formula; space group; theory; saturation magnetization [T]
C26H22MnN12; #2; r2SCAN+rVV10; 0.094